First-principles data

HfN (#225), point defect Y_Hf
functional: optB86b-vdW on r2SCAN geometries
remark: not checked against measurements
heat of solution of yttrium (references: bulk Y and bulk Hf): -0.09 eV

SiGe (F-43m) with S on 3.12% of the Ge sites (7.3×10²⁰ cm⁻³), ordered alloy, periodic array of neutral dopants, at the undoped r2SCAN lattice, site symmetry -43m, no spin-orbit coupling
functional: TASK on r2SCAN geometries
remark: not checked against measurements; another form is close in energy, and other methods may prefer it; its carriers are neither clearly free nor bound
conduction band energy at the L point with respect to the CBM in the pristine host: 0.541 eV

ScF3(100) at its fivefold site, ligand transfer F* + BCl3 → Cl* + BFCl2, which hands Cl to a top Sc atom (originally bonded to 5 F; already with 2 Cl in place of as many F), 1.62 nm² cell
functional: HSE06-D3(BJ)//r2SCAN+rVV10
remark: r2SCAN+rVV10 missed its lab check on barriers; a higher saddle may lie on the way; other bonds change too; the saddle covers only a later part of the step
ΔE‡ relative to the adsorbed state: 0.28 eV
transition state energy with respect to the separated reactants: -0.99 eV
effective barrier including desorption, defined as the largest rise from any state to a later state: 1.25 eV

cubic Sc2O3 (Ia-3), Zr on Sc's site next to interstitial H, in its lowest form at each charge
functional: HSE06
remark: the pair may not be bound; not checked against measurements
defect level E(+2/0) − Ev, hydrostatic strain with ΔV/V₀ = -1.5%: 3.447 eV
defect level E(+2/0) − Ev, hydrostatic strain with ΔV/V₀ = +1.5%: 3.465 eV
thermodynamic transition level +2/0 above the valence band edge for -2% biaxial strain on (001), in the most stable defect orientation: 3.425 eV
thermodynamic transition level +2/0 above the valence band edge for +2% biaxial strain on (001), in the most stable defect orientation: 3.404 eV
defect level E(+2/0) − Ev in the most stable orientation, uniaxially stressed along [110] to -1% strain: 3.445 eV
defect level E(+2/0) − Ev in the most stable orientation, uniaxially stressed along [110] to +1% strain: 3.441 eV

hydroxylated α-cristobalite SiO2(101) with 4.9 single silanols per nm², reaction O-Hf(C5H5)(NMe2)2* + N2H4 → O-Hf(C5H5)(NMe2)(NHNH2)* + HNMe2 (co-reactant's ligand exchange; following O-H* + HfCp(NMe2)3 → O-Hf(C5H5)(NMe2)2* + HNMe2; the grafted Hf is bonded to one O of the surface), surface cell area 1.63 nm²
functional: r2SCAN+rVV10
remark: this method missed its lab check on barriers; a lower path may exist
transition-state energy relative to the adsorbed state: 1.38 eV
ETS relative to separated reactants: 0.46 eV
reverse barrier from the adsorbed products: 1.10 eV

C-type Y2O3, point defect Co_Y, global-minimum configuration found for each charge state
functional: DD-r2SCAN
remark: not checked against measurements
acceptor level (0/−) above Ev: 2.76 eV
∂(ε(0/-1) − E_VBM)/∂P: 45 meV/GPa
d[EC − ε(0/-1)]/dP: -15 meV/GPa

Ti5Si3 (#193), C at a vacancy trap on the Si sublattice, C with 6 Ti neighbors, incl. vacancy formation, μ_C from diamond, μ_Si from pure Si
functional: RPBE on rescaled r2SCAN geometries
remark: not checked against measurements
E_sol (no ZPE): 1.70 eV

amorphous InGaZnO_x (In/Ga/Zn molar ratio 1/4/1), In atom (bonded to 6 O; 2.92 Å from the defect) at an O vacancy with one H 2.6 Å away (charge -1; as H on metal; the missing O was bonded to 1 In and 2 Ga; the metals nearest to the vacant site are Ga at 1.4 Å, In at 1.9 Å, Ga at 2.1 Å, Zn at 3.1 Å and Ga at 3.4 Å)
functional: LAK on r2SCAN geometries
remark: such values missed their lab check, which had only other elements; a learned potential made the glass; metals trap two of the electrons, and in HSE06 such forms are almost never as stable as charge +1
C_Q(¹¹⁵In): 233 MHz

(111) facet of In2O3 in the bixbyite structure, hydroxylated to 3.4 bridging OH per nm², N atom (in C4H13N2OSn; bonded to 2 C and Sn; accepting an H bond from O) of the adsorbed product of the step O-Sn(NMe2)3* + H2O → O-Sn(NMe2)2(OH)* + HNMe2 (earlier: Sn(NMe2)4 binds at O-H and loses NMe2 as HNMe2), adsorption density 0.56 nm⁻²
functional: r2SCAN ΔSCF on r2SCAN+rVV10 geometries
remark: its lab check passed, but had no case like this; the product may have lower forms
N 1s core ionization energy (relative to the vacuum level of the surface with no adsorbate, calibrated using one experimental peak): 402.68 eV

cluster of 4 W atoms on graphene, unreacted with the surface
functional: r2SCAN+rVV10
remark: this method missed its lab check
ΔE(upright or heaped − flat-lying): -1.12 eV

Ir (#225), cleavage along a (111) plane doped with Pd at Ir sites, 3.91 Pd atoms/nm² (1 per 4 primitive in-plane cells), charge-neutral supercell, cleavage plane between atomic layers 2.22 Å apart, Pd in the crystal prior to cleavage
functional: r²SCAN
q_Bader(Pd): 0.07 e
shortest Pd-Ir interatomic distance: 2.718 Å
elongation along the sheet normal: 0.03 Å

monoclinic ZrO2 (P21/c), F on O's site next to La on Zr's site, charge +1, spin 1/2, on the O site with 3 Zr at a mean 2.09 Å, about C1 symmetry, nucleus: F with 2 Zr at 2.10 to 2.25 Å and 1 La at 2.32 Å, part of the defect, 3.11 Å from the atom with the most spin
functional: DD-PBE0 on HSE06 geometries
remark: a lower, rearranged state exists
¹⁹F isotropic hfc constant: -0.13 MHz
anisotropic ¹⁹F hyperfine constant b (A∥ = a + 2b): 1.28 MHz
integrated spin magnetization in the atom's Voronoi volume: 0.000 electrons